Simulation summary

| Crystal | Space group | System | Theory | Computed band gap [eV] | experiment |
|---|---|---|---|---|---|
| Pb$_{4}$CdSe$_{3}$Te$_{2}$ | #12 | - | HSE06 hybrid DFT | 0.99 | - |
| Pd4P | I41/a | (001) surface, 8.3 Å film | HSE06 hybrid DFT | 0.00 | - |
| Ba3Pd4Zn4 | I-43m | (100) surface, 7.9 Å film | GGA-PBEsol | 0.00 | - |
| Cs$_{2}$Ge$_{3}$Te$_{5}$ | #12 | (010) surface plane, 6.5 Å thin film | r²SCAN+rVV10 | 0.00 | - |
| Rh2Al3 | P-3m1 | (10-10) surface, 10.8 Å film | HSE06 hybrid DFT | 0.00 | - |
| Y3AgAl3Ge2 | P-62m | (10-10) surface, 12.1 Å film | HSE06 hybrid DFT | 0.00 | - |
| ordered BiSbS$_{1.5}$Se$_{1.5}$ | #26 | two-dimensional crystal, number of layers: 1 | HISS | 1.71 | - |
| ZrMo$_{2}$Se$_{4}$Te$_{2}$ | #8 | two-dimensional crystal, number of layers: 1 | HSE06+D3(BJ) | 0.39 | - |
| Mg$_{3}$V$_{2}$O$_{8}$ | #166 | (0001) surface plane, 13.7 Å thin film | LDA+U | 1.61 | bulk Mg3V2O8 (Cmce): optical gap = 3.85 eV (fundamental absorption boundary, optical absorption) |
| ordered Sn$_{0.5}$Ge$_{0.5}$SSe | #12 | - | HSE12 | 1.21 | - |
| Pb3Sn2STe4 | R3m | - | DFT-LDA | 0.50 | - |
| Heusler TiPd2Al | Fm-3m | (110) surface, 10.9 Å film | HISS | 0.00 | - |
| Sc$_{3}$Se$_{2}$S | #71 | (100) surface plane, 3.7 Å thin film | HSE06 hybrid DFT | 0.00 | - |
| AgInSTe | #9 | - | HSE06 hybrid DFT | 1.16 | - |
| ZrCoSi | #129 | (100) surface plane, 13.0 Å thin film | PBEsol+DMFT | 0.00 | - |
| VMo$_{4}$GeSi$_{2}$ | #140 | (101) surface plane, 10.8 Å thin film | HSEsol | 0.00 | - |